formula  case  method  remark  0→1 transition wavenumber (Morse oscillator estimate) [cm⁻¹]
low-cristobalite SiO$_2$(101) (single-silanol coverage: 4.9 nm⁻²)  band of the O-H stretch of hydrogen-bonded OH bonded to Hf and Si (one mode per cell) at the reacting site after the step O-Hf(C5H5)(OH)2* + H2O → O-Hf(OH)3* + CpH (earlier: HfCp(NMe2)3 binds at O-H and loses NMe2 as HNMe2, then H2O replaces the grafted group's NMe2 with OH, releasing HNMe2 (twice)), 1.6 nm² cell  r2SCAN+rVV10  such values missed their lab check in r2SCAN+rVV10; the product may have lower forms; rough for a hydrogen-bonded group  3222
β-phase Si$_3$N$_4$ (0001) surface with areal densities of 6.0 NH$_2$/nm² and 6.0 NH/nm²  band of the N-H stretch of weakly hydrogen-bonded NH bonded to two Si (the lower in wavenumber of 2 such; one mode per cell) at the reacting site before the step N-HfCl3* + NH3 → N-HfCl2(NH2)* + HCl (earlier: HfCl4 binds at N-H and loses Cl as HCl), 1.5 nm² cell  r2SCAN+rVV10  such values missed their lab check in r2SCAN+rVV10; rough for a hydrogen-bonded group  3192